Simulation summary

r²SCAN+rVV10 run on yttrium bismuth telluride (Y5Bi4Te5) (space group I4/mmm) finished: bulk modulus K = 59 GPa
r²SCAN+rVV10 run on Sc3SbTe2 (space group Immm) finished: modulus of rigidity = 38 GPa, modulus of elasticity in tension = 96 GPa